Simulation summary

With r2SCAN meta-GGA, we obtain for MnRb2S2 in No. 132 a mass density of 3.27 g cm⁻³ and an energy of cohesion of 3.40 eV per atom.
Calculations on BeCa3N4Si in No. 5 with r2SCAN meta-GGA yield a mass density of 3.26 g cm⁻³, an E_hull (compound itself excluded from the hull) of 58 meV per atom and an energy of cohesion of 5.03 eV per atom.
With DFT (PBE), we obtain for Rh8Y in No. 139 a mass density of 11.03 g cm⁻³, an E_hull (compound itself excluded from the hull) of 130 meV per atom, an energy of cohesion of 5.67 eV per atom and a density of states at the Fermi level of 1.80 per eV per atom.
With r2SCAN+rVV10, we obtain for FHOSr in No. 1 a mass density of 4.19 g cm⁻³ and an energy of cohesion of 4.82 eV per atom.
Calculations on hexagonal BaS3Ti in No. 194 with r2SCAN meta-GGA yield a mass density of 4.02 g cm⁻³, an E_hull (compound itself excluded from the hull) of 14 meV per atom and an energy of cohesion of 5.04 eV per atom.
With r2SCAN+rVV10, we obtain for CoO(OH) in Pmn21 a mass density of 5.66 g cm⁻³ and an energy of cohesion of 4.54 eV per atom. Measurements on CoO(OH) (NaHF2 type, R-3m) find a density of 4.92 g/cm³ (X-ray density, X-ray powder diffraction).
Calculations on AsBaLiP6 in No. 11 with r2SCAN meta-GGA yield a mass density of 3.05 g cm⁻³, an E_hull (compound itself excluded from the hull) of 30 meV per atom and an energy of cohesion of 3.50 eV per atom.
With r2SCAN meta-GGA, we obtain for CoGeIrMn in No. 131 a mass density of 12.09 g cm⁻³, an E_hull (compound itself excluded from the hull) of 39 meV per atom, an energy of cohesion of 5.05 eV per atom and a density of states at the Fermi level of 0.22 per eV per atom.
Calculations on half-Heusler MgNiSb in No. 216 with r2SCAN meta-GGA yield a mass density of 6.19 g cm⁻³, an energy of cohesion of 3.41 eV per atom and a density of states at the Fermi level of 0.476 per eV per atom.
Calculations on PSSe in No. 43 with r2SCAN meta-GGA yield a mass density of 2.88 g cm⁻³, an E_hull (compound itself excluded from the hull) of 101 meV per atom and an energy of cohesion of 3.01 eV per atom.
With DFT (PBE), we obtain for RbAgO in I4/mmm a mass density of 4.53 g cm⁻³, an E_hull (compound itself excluded from the hull) of -94 meV per atom and an energy of cohesion of 2.92 eV per atom.
With r2SCAN meta-GGA, we obtain for Li3Ni4O7 in No. 146 a mass density of 5.21 g cm⁻³, an E_hull (compound itself excluded from the hull) of 11 meV per atom and an energy of cohesion of 4.58 eV per atom.
With r2SCAN+rVV10, we obtain for CClY in No. 12 a mass density of 3.82 g cm⁻³ and an E_hull (compound itself excluded from the hull) of 17 meV per atom.
Calculations on NiPd2Te2 in No. 115 with r2SCAN meta-GGA yield a mass density of 9.08 g cm⁻³, an energy of cohesion of 3.70 eV per atom and a density of states at the Fermi level of 0.60 per eV per atom.
With r2SCAN+rVV10, we obtain for AlPS4 in No. 23 a mass density of 2.11 g cm⁻³, an E_hull (compound itself excluded from the hull) of 10 meV per atom and an energy of cohesion of 3.94 eV per atom.
Calculations on AsEuFZn in No. 129 with r2SCAN meta-GGA yield a mass density of 6.95 g cm⁻³, an E_hull (compound itself excluded from the hull) of -13 meV per atom and an energy of cohesion of 3.92 eV per atom.
With r2SCAN meta-GGA, we obtain for AuBaCuH in No. 156 a mass density of 7.99 g cm⁻³, an energy of cohesion of 3.32 eV per atom and a density of states at the Fermi level of 0.236 per eV per atom.
With r2SCAN meta-GGA, we obtain for E-phase NiSiTi a mass density of 5.75 g cm⁻³, an E_hull (compound itself excluded from the hull) of -83 meV per atom, an energy of cohesion of 5.54 eV per atom and a density of states at the Fermi level of 0.118 per eV per atom.
Calculations on Fe2Sc3Si3 in No. 63 with r2SCAN meta-GGA yield a mass density of 4.29 g cm⁻³, an E_hull (compound itself excluded from the hull) of 0 meV per atom, an energy of cohesion of 5.10 eV per atom and a density of states at the Fermi level of 0.35 per eV per atom.
With r2SCAN meta-GGA, we obtain for FeMnSc2Si2 in No. 26 a mass density of 4.44 g cm⁻³, an energy of cohesion of 4.86 eV per atom and a density of states at the Fermi level of 0.534 per eV per atom.
Calculations on Co4PtZr in No. 216 with r2SCAN meta-GGA yield a mass density of 11.04 g cm⁻³, an E_hull (compound itself excluded from the hull) of 80 meV per atom, an energy of cohesion of 5.37 eV per atom and a density of states at the Fermi level of 1.18 per eV per atom.
With optB86b-vdW, we obtain for I3PS in No. 11 a mass density of 3.76 g cm⁻³ and an E_hull (compound itself excluded from the hull) of 58 meV per atom.
With DFT (PBE), we obtain for Th2Pt2In in P4/mbm a mass density of 13.22 g cm⁻³, an E_hull (compound itself excluded from the hull) of -40 meV per atom, an energy of cohesion of 6.29 eV per atom and a density of states at the Fermi level of 0.69 per eV per atom.
With r2SCAN meta-GGA, we obtain for F3LiPb in No. 173 a mass density of 7.07 g cm⁻³, an E_hull (compound itself excluded from the hull) of 33 meV per atom and an energy of cohesion of 4.18 eV per atom.